Calculated properties

Q: What does PBE give for the (100) surface of Mg3Zn2O5 (C2/m) (4.3 Å film)?
A: The electron affinity (EA) is 3.8 eV.